Simulation summary

At the r2SCAN+rVV10 level, the reaction Hf-O + CH3OH → Hf-OCH3 + H-O of one molecule with one Hf-O bond in a-HfO2 (at one 2.12 Å bond picked as typical, with the attacked Hf bonded to 6 O, and the leaving O to 4 Hf at angles of 89°, 102° and 137° to the bond, in the product) (remark: a learned potential made the glass; other bonds change too; the molecule falls apart with no barrier) shows a q_Bader(attacked Hf) of 2.59 e, a Bader effective charge of the departing O atom of -1.31 e, a Bader charge q of the O from the incoming molecule of -1.28 e and a Bader charge of the transferred hydrogen of 0.62 e.

According to r2SCAN+rVV10, the reaction Hf-N + H2O → Hf-OH + H-N of one molecule with one Hf-N bond in amorphous Hf2Si2O5N2 (at one 2.08 Å bond picked as typical, with the attacked Hf bonded to 5 O and 2 N, and the leaving N to 1 Si and 2 Hf at angles of 106° and 122° to the bond, in the product) (remark: a learned potential made the glass; other bonds change too; the attacked bond doesn't fully break) has a q_Bader(attacked Hf) of 2.56 e, a Bader effective charge of the departing N atom of -1.77 e, a Bader charge q of the O from the incoming molecule of -1.33 e and a Bader charge of the transferred hydrogen of 0.40 e.